ωB97M-V/SMD//B3LYP-D4 predicts that the transition state in the aqueous cleavage of the Ge-S bond of GeH2(OH)-SGeH3 (a cluster model of GeS2) by HBr (3 further explicit waters, etchant at 1 mol/L, its parts already together, direct path with no adduct; at this point: Ge-Br forms, Ge-S breaks and H transfer) has a Wiberg index of the scissile Ge–S bond to the leaving group of 0.16, an IAO atomic charge at the Ge centre of 0.92 e, an IAO charge on the leaving S of -0.61 e and a Wiberg bond index of the forming Ge–Br bond of 0.76. ωB97M-V/SMD//B3LYP-D4 predicts that TS1 for Ge–S cleavage by HF in the GeS2 cluster model GeH2(OH)-SGeH3 in aqueous solution (3 further explicit waters, etchant at 1 mol/L, associative path; at this point: Ge-F forms and 2 H transfers) has a Wiberg index of the scissile Ge–S bond to the leaving group of 0.77, an IAO atomic charge at the Ge centre of 0.95 e, an IAO charge on the leaving S of -0.58 e and a Wiberg bond index of the forming Ge–F bond of 0.25.